Computed values

With DFT (PBE), we obtain for tetragonal Ni₃Cu(100) in No. 139 (d_slab = 3.5 Å) a calculated electronic band gap of 0.00 eV. Calculations on trigonal PdTeSe in No. 156 with r2SCAN meta-GGA yield a N(E) within ~0.4 eV of E_F of 0.398 states/eV per atom. Calculations on O3-type sodium chromium disulfide(11-20) (d_slab = 3.5 Å) with r2SCAN meta-GGA yield a largest local spin magnetic moment μ_spin of 3.071 μB. With DFT (PBE), we obtain for tetragonal Cs₅Sr₂BiSb₂ in No. 107 a heat of formation of -0.56 eV atom⁻¹. With DFT (PBEsol), we obtain for a Cu_Mg center in sellaite (magnesium fluoride) (1 of 8 replaced) a cell parameter a of 4.621 Å, a lattice constant c of 3.076 Å, an average distance from the dopant site to its 6 nearest neighbors of 2.031 Å and a relative change in mean atomic volume of 0.501 %. Calculations on hexagonal AuCu(11-20) in No. 187 (d_slab = 5.7 Å) with PBEsol+D3(BJ) (remark: doubtful: it includes the strain energy of another functional's geometry) yield an E_surf of 2.36 J/m². With AM05, we obtain for a v_Ta⁰ center in hexagonal ordered Ta₀.₅Nb₀.₅C in No. 187 (36-site supercell, all Δμ = 0 relative to the elemental phases) (remark: doubtful: it includes the strain energy of another functional's geometry) an E_f of 4.62 eV. With PBE+U, we obtain for the (010) surface of orthorhombic zinc metatitanate (ZnTiO₃) in No. 33 (d_slab = 5.1 Å) (remark: doubtful: it includes the strain energy of another functional's geometry) an E_surf of 1.14 J/m². With DFT (PBE), we obtain for L10 MnGa(110) in No. 123 (d_slab = 3.8 Å) a net spin moment of 1.71 μ_B/atom. With DFT (PBEsol), we obtain for a (111) film of La3Mg (about 12 Å thick) a cell parameter a of 7.116 Å, a mean nearest-neighbor separation of 3.431 Å and an out-of-plane distance between the outermost atoms of 8.640 Å. With SevenNet-0 (machine-learned potential), we obtain for the (10-10) surface of hexagonal manganese bismuth (MnBi) in No. 194 (d_slab = 7.5 Å) an E_surf of 0.61 J/m². With r2SCAN meta-GGA, we obtain for Li4V2MoWO8 in P-1 a N(E) within ~0.4 eV of E_F of 0.375 states/eV per atom and an alloy formation enthalpy from the C2/m parent compounds Li₂VMoO₄ and Li₂VWO₄ of -2.217 meV atom⁻¹. With optB86b-vdW, we obtain for tetragonal TiAg(100) in No. 129 (d_slab = 8.5 Å) a workfunction of 3.86 eV. Calculations on a (111) slab of magnesium germanide (Mg₂Ge) (~11 Å thick) with rSCAN yield a calculated smallest direct gap of 1.195 eV. With PBE+D3(BJ), we obtain for an Al_Sn center in monoclinic TiSn₂S₆ in No. 12 (1 of 6 replaced) an energy of substitution of -0.91 eV. Calculations on zincblende hafnium carbide(110) (d_slab = 3.5 Å) with r2SCAN meta-GGA yield an ionization potential of 3.85 eV. Calculations on orthorhombic Na₂MgCl₄(100) in No. 55 (d_slab = 17.2 Å) with DFT (PBEsol) yield an ionization potential of 6.73 eV. With MACE-MPA-0 (machine-learned potential), we obtain for rhombohedral ordered Mg₀.₅Zn₀.₅Ge₀.₅Si₀.₅O₃ in No. 146 a volume per atom of 9.7 Å³/atom. Calculations on a Hᵢ⁰ center in chalcopyrite magnesium silicon arsenide (calculated in a cell of 32 atoms) with DFT (PBE) yield a maximum change in position of a host atom of 0.234 Å. Calculations on a Ge_P center (site 2 of 3) in monoclinic In₅AlP₄As₂ in No. 8 (1 of 12 replaced) with DFT (PBEsol) yield a cell parameter a of 7.191 Å, a b of 12.51 Å, a lattice constant c of 7.209 Å, an average distance from the dopant site to its 4 nearest neighbors of 2.552 Å and a relative change in mean atomic volume of 0.695 %. With r2SCAN meta-GGA, we obtain for orthorhombic CoNiAl₂ in No. 51 a calculated electronic band gap of 0.00 eV. With HSEsol, we obtain for a free-standing 2D crystal of hexagonal indium monosulfide (InS) in No. 194 (3-layer) an EA of 4.55 eV. With PBE+D3, we obtain for a (110) slab of boron phosphide (BP) (approximately 8 Å thick, with As on the outermost P sites) an ionization potential of 5.18 eV. With PET-OMAD-S (machine-learned potential), we obtain for monoclinic In₂AlP₃ in No. 9 a volume per atom of 23.6 Å³/atom.